DFT results

| crystal | symmetry | functional | result |
|---|---|---|---|
| Au2AgCu | P4/mmm | r²SCAN | interband ε2 at 0.5 eV 54; interband ε2 at 0.75 eV 19; interband ε2 at 1 eV 13; interband ε2 at 1.25 eV 6.3; interband ε2 at 1.5 eV 2.9; interband ε2 at 2 eV 4.0 |
| NpB12 | Fm-3m | r²SCAN | interband ε2 at 0.5 eV 11; interband ε2 at 0.75 eV 11; interband ε2 at 1 eV 13; interband ε2 at 1.25 eV 11; interband ε2 at 1.5 eV 11; interband ε2 at 2 eV 17 |
| ZrAu2Zn2 | Cmcm | r²SCAN | interband ε2 at 3 eV 15; interband ε2 at 5 eV 9.3 |
| InPt5Ni2La2 | P4/mbm | r²SCAN | interband ε2 at 3 eV 15; interband ε2 at 5 eV 8.4 |
| CuPtY | Cmcm | r²SCAN | interband ε2 at 0.5 eV 87; interband ε2 at 0.75 eV 64; interband ε2 at 1 eV 37; interband ε2 at 1.25 eV 22; interband ε2 at 1.5 eV 16; interband ε2 at 2 eV 12 |
| Ho5Si3B | P63/mcm | r²SCAN | interband ε2 at 0.5 eV 40; interband ε2 at 0.75 eV 29; interband ε2 at 1 eV 24; interband ε2 at 1.25 eV 23; interband ε2 at 1.5 eV 18; interband ε2 at 2 eV 15 |
| Mn2PrSi2 | I4/mmm | r²SCAN | interband ε2 at 3 eV 13; interband ε2 at 5 eV 11 |
| Bi2Au2Ba | P4/nmm | r2SCAN+rVV10 | interband ε2 at 0.5 eV 22; interband ε2 at 0.75 eV 21; interband ε2 at 1 eV 19; interband ε2 at 1.25 eV 19; interband ε2 at 1.5 eV 19; interband ε2 at 2 eV 19 |
| Ag3Y | Pm-3n | r²SCAN | interband ε2 at 3 eV 9.6; interband ε2 at 5 eV 4.5 |
| PtIrWNb | Pmmm | r²SCAN | interband ε2 at 3 eV 25; interband ε2 at 5 eV 12 |
| Bi2InTe4 | R-3m | r2SCAN+rVV10 | interband ε2 at 0.5 eV 0.11; interband ε2 at 0.75 eV 0.85; interband ε2 at 1 eV 6.7; interband ε2 at 1.25 eV 31; interband ε2 at 1.5 eV 31; interband ε2 at 2 eV 24 |
| Nb3Mo13 | Pm-3m | r²SCAN | interband ε2 at 3 eV 22; interband ε2 at 5 eV 21 |